## ordered CaSe0.75Te0.25 in Cm
DFT-PBE results
remark: doubtful
hole effective mass (harmonic mean over directions): 2.025 m₀

## Pb2TiSnO6 in Amm2
DFT-PBEsol results
hole effective mass (harmonic mean over directions): 0.560 m₀

## Pb3SnTi2O9 in Cmmm, at 1.5 GPa
DFT (r2SCAN) results
remark: doubtful
hole effective mass (harmonic mean over directions): 0.527 m₀

## LiCuCl2 in R-3m
PBE+D3(BJ) results
hole effective mass (harmonic mean over directions): 1.869 m₀